DFT results

formula; case; theory; remark; result
monoclinic HfO₂; pair made of a substitutional S impurity at the O site and a substitutional C impurity at the O site (SO–CO), charge -1, spin 1/2, on the O site with 4 Hf at a mean 2.20 Å and the O site with 3 Hf at a mean 2.08 Å, about C1 symmetry, nucleus: Hf with 6 O at 2.10 to 2.23 Å, 1 C at 2.20 Å and 1 S at 3.02 Å, 2.2 Å from the atom with the most spin; HSE06; this charge is never the stable one; spin density integrated over the atom's Voronoi cell 0.001 electrons
the aqueous cleavage of the Si-O bond of SiF3-OSi(OH)3 (a cluster model of SiO2) by HF2⁻; 6 further explicit waters, etchant at 1 mol/L, an alternative to the lowest path found, associative path; r2SCAN-D4/SMD//B3LYP-D4; "this method missed its lab check; rough, as a constrained structure stands in for a saddle"; effective activation Gibbs energy at 25 °C (maximum rise above the lowest preceding minimum, reactants included) 37.0 kJ/mol
(2×2)-O/Ru(0001) (0.25 ML, hcp hollow); "O atom (bonded to C, and to Ru of the surface; accepting an H bond from O) of intact adsorbed 2,2,6,6-tetramethyl-3,5-heptanedione (enol), at a coverage of 0.57/nm²"; PBEsol ΔSCF on r2SCAN+rVV10 geometries; not checked against measurements; core-level O 1s binding-energy shift (relative to O bonded to C in gaseous Hthd, after adding the adsorbate-free surface's work function) -0.48 eV
Cl_O in amorphous In-Ga-Zn-O (In:Ga:Zn = 1:4:1); parent site O, CN = 3: Ga (1.82 Å), Zn (1.96 Å), In (2.08 Å); HSE06 (relaxed in HSE06); "a learned potential made the glass; not checked against measurements; one site in one model"; Fermi level, counted upwards from the conduction band minimum, at which the ion takes two electrons and parts into a neutral O vacancy and a distant ion (charge +1) 0.17 eV